First-principles data

When FeCoNi6 (P4/mmm, no. 123) is calculated with r2SCAN+SOC, the orbital moment of Fe for c-axis magnetisation is 0.050 μ_B, the orbital moment of Co for c-axis magnetisation is 0.071 μ_B, the m_orb(Fe) for M ∥ a is 0.053 μ_B and the m_orb(Co) for M ∥ a is 0.079 μ_B.